formula	space group	system	functional	total energy per atom referenced to zero strain [meV/atom]	avg. in-plane stress (+ = tension) [GPa]
Bi5SbTe6	P3m1	ε_biax = +1.5% in the (0001) plane	PBE+D3(BJ)	2.814	0.913